Crystal; Space group; System; Method; Enthalpy of formation [eV atom⁻¹]
hexagonal Bi3La5; P6_3/mcm; -; r2SCAN+rVV10; -1.01
SrCaS2; P-3m1; -; r2SCAN+rVV10; -2.37
monoclinic OsAsTe; P2_1/c; -; r²SCAN; -0.13
tetragonal AuCsCl3; I4/mmm; -; GGA-PBE; -1.11
rhombohedral Sn2Co4FeHf; R-3m; -; r²SCAN; -0.18
orthorhombic Al3InMn4; Pmmm; -; r²SCAN; -0.22
Be3O2F2; Cmc21; -; r²SCAN; -3.17
tetragonal Tl4CsCl5; P4/mmm; -; r2SCAN+rVV10; -1.43
cubic Fe3Mn4CaO12; Im-3; -; r²SCAN; -1.99
trigonal YSiBO5; P3_1; -; r²SCAN; -3.23
orthorhombic AlCuTi2B5; Cmcm; non-spin-polarized; r²SCAN; -0.76
tetragonal Ba3La2Al2O10; I4/mmm; -; r²SCAN; -3.12